Simulation summary

monoclinic hafnium sesquioxide (Hf<sub>2</sub>O<sub>3</sub>) (C2/m, no. 12) by r²SCAN+D3(BJ) => density of states within about 0.2 eV of the Fermi level 0.322 states/eV per atom
Nb2Ta2S5Se3 (P3m1), at 3 GPa by r²SCAN+D3(BJ) => lattice constant a 3.372 Å, lattice constant c 23.31 Å, density 6.837 g/cm³, mean distance to the nearest neighbour 2.488 Å, mean distance from the Nb site to its 6 nearest neighbours 2.519 Å